HfTi2Ni2Pd2As4 (space group Pm) by DFT (r2SCAN) → occupation n_4d per Pd atom 9.2, E$_{F}$-referenced center of mass of the occupied Pd 4d partial DOS -3.77 eV, occupation n_4s per As atom 1.6, E$_{F}$-referenced center of mass of the occupied As 4s partial DOS -12.29 eV, occupation n_4p per As atom 3.8, E$_{F}$-referenced center of mass of the occupied As 4p partial DOS -4.41 eV
PaTeClO6 (space group Imma) by hybrid DFT (HSE06) → calculated direct gap E$_{g}$^dir 3.46 eV, calculated band-gap energy (incl. SOC) 3.52 eV, calculated minimum direct band gap with spin-orbit coupling 3.52 eV
tetragonal ZrAgLi$_{2}$F$_{8}$ (space group I-4) by DFT (r2SCAN) → magnitude of the VBM offset between spin channels 0.30 eV
Y2ScIr2 (space group C2/m) by DFT (r2SCAN) → average volume per atom 22 Å³/atom
La2PaPuN6 (space group P21/c) by r²SCAN shifted to the HSE06 gap → long-wavelength index of refraction 3.11, electronic contribution to the dielectric constant 9.69, real refractive index (589 nm) 3.71, static electronic birefringence 0.057, refractive-index anisotropy at 589 nm 0.044, lowest photon energy with direct absorption coefficient α$_{dir}$ ≥ 1 μm⁻¹ 2.16 eV
monoclinic FeRbS$_{2}$ (space group C2/c) by hybrid DFT (HSE06) → calculated band gap 2.5 eV
monoclinic AuBiSrSe$_{3}$ (space group P2$_{1}$/m) by r²SCAN+rVV10 → electronic density of states N(E$_{F}$) with SO coupling 0.08 per eV per atom
YAcUO6 (space group P-31c) by r²SCAN shifted to the HSE06 gap → long-wavelength index of refraction 1.95, electronic contribution to the dielectric constant 3.80, real refractive index (589 nm) 1.99, static electronic birefringence 0.106, refractive-index anisotropy at 589 nm 0.114, V$_{d}$ 32
monoclinic IrCa$_{2}$Li$_{2}$O$_{6}$ (space group C2/m) by DFT (r2SCAN) → VB1–VB2 splitting in the spin channel of the VBM 0.08 eV
triclinic OsCu$_{2}$TlCl$_{8}$ (space group P-1) by r²SCAN+U+rVV10 → electronic DOS at the Fermi energy 0.18 per eV per atom
HfCoCu (space group Cmcm) by DFT (r2SCAN) → average volume per atom 14 Å³/atom
monoclinic Zr$_{2}$CaF$_{10}$ (space group C2/c) by hybrid DFT (HSE06) → calculated band gap 8.2 eV